Calculations on EuTcB4 [Cmmm] with DFT-r2SCAN yield a site magnetic moment (max.) of 6.42 Bohr magnetons, a saturation magnetization of 1.21 T, a magnitude of the spin polarisation P at the Fermi energy of 75 % and an energy gain of the FM state over the most stable alternative spin configuration of 17 meV per magnetic atom.
With DFT-r2SCAN, we obtain for spinel LiCr₂O₄ a site magnetic moment (max.) of 2.13 Bohr magnetons, a saturation magnetization of 0.85 T, a magnitude of the spin polarisation P at the Fermi energy of 100 % and an energy gain of the FM state over the most stable alternative spin configuration of 18 meV per magnetic atom.
With DFT-r2SCAN, we obtain for CsBa2Cr2F11 [I4/mmm] a site magnetic moment (max.) of 2.38 Bohr magnetons, a saturation magnetization of 0.00 T and an energy gain of the FM state over the most stable alternative spin configuration of -13 meV per magnetic atom.
With r2SCAN+rVV10, we obtain for orthorhombic sodium cobalt oxide (NaCoO₂) [Pna2₁, No. 33] a site magnetic moment (max.) of 2.58 Bohr magnetons, a saturation magnetization of 0.00 T and an energy gain of the FM state over the most stable alternative spin configuration of -215 meV per magnetic atom.